Task: estimate the PBEsol result for monoclinic Sn₂Sb₂SeTe₄(010) in Cm, #8 (9.1 Å film).
Answer: work function 4.51 eV

Q: What does r2SCAN give for trigonal ordered Sn₀.₂₅Ge₀.₇₅(112̄0) in P3m1, #156 (4.2 Å film, hydrogen-capped)?
A: The electron affinity is 2.69 eV.

Q: What does PBE give for monoclinic HfO₂(010) (5.2 Å film)?
A: The electron affinity is 1.74 eV.
Experiment gives HfO2 (phase not stated) an electron affinity of 2.7 eV.

Q: What does HSE06@PBE give for LiTaO3 in C2/m?
A: The computed energy gap is 6.04 eV.
In experiments on LiTaO3 (R3c), the band gap is 4.7 eV.

Task: estimate the r2SCAN result for orthorhombic intermetallic Ru₂Rh(001) in Cmcm, #63 (4.3 Å film).
Answer: work function 5.11 eV

Task: estimate the HSE06@PBE result for CuPt-ordered Ga₀.₅Al₀.₅As(112̄0) in R3m, #160 (6.1 Å film).
Answer: electron affinity 4.63 eV

Q: What does PBE give for the (11-20) surface of RhCo in R-3m (9.1 Å film)?
A: The work function is 4.46 eV.

Task: estimate the HSE06@PBE result for rhombohedral ordered ZnSe₀.₅Te₀.₅(112̄0) in R3m, #160 (6.2 Å film).
Answer: computed energy gap 2.45 eV
Measurements on bulk ZnSe0.5Te0.5 (alloy, F-43m) find a band gap of 2.3 eV.